crystal	space group	system	method	remark	surface energy γ [J/m2]	expt.
MgZn3O4	P3m1	(11-20) surface, 4.9 Å film	DFT-r2SCAN	doubtful: it includes the strain energy of another functional's geometry	1.30	-
monoclinic NiCoSi4	C2/m, monoclinic	(100) face, 6.2 Å thick film	DFT-PBE	-	1.24	-
rhombohedral Pb2SSe	R3m, rhombohedral	(11-20) face, 4.2 Å thick film	DFT (LDA)	-	0.35	-
tetragonal Pt3Co2Rh	P4/mmm, tetragonal	(101) face, 7.9 Å thick film	PET-OMat-S (machine-learned potential)	-	2.15	-
AlVC2	R3m	(11-20) surface, 6.5 Å film	DFT-PBE	doubtful: it includes the strain energy of another functional's geometry	1.99	-
hexagonal NbTaC2	P-6m2, hexagonal	(11-20) face, 9.3 Å thick film	DFT-r2SCAN	-	2.41	-
AlSb	-	(110) face, 11.0 Å thick film	rSCAN	doubtful: it includes the strain energy of another functional's geometry	0.64	-
FeB-type TiSi	Pnma, orthorhombic	(001) face, 7.4 Å thick film	DFT-PBEsol	-	2.71	-
S-phase Al2CuMg	-	(010) face, 9.2 Å thick film	PET-OMat-S (machine-learned potential)	-	0.94	-
wurtzite ZnTe	P63mc, hexagonal	(11-20) face, 6.4 Å thick film	DFT-PBEsol	-	0.31	ZnTe (F-43m): surface energy 0.56 J/m² ((110) face, fracture energy, fracture experiments)
WMo2	P-3m1	(0001) surface, 5.4 Å film	r2SCAN+rVV10	doubtful: it includes the strain energy of another functional's geometry	3.69	-
trigonal HgCdTe2	P3m1, trigonal	(11-20) face, 9.2 Å thick film	DFT-PBE	doubtful: it includes the strain energy of another functional's geometry	0.11	-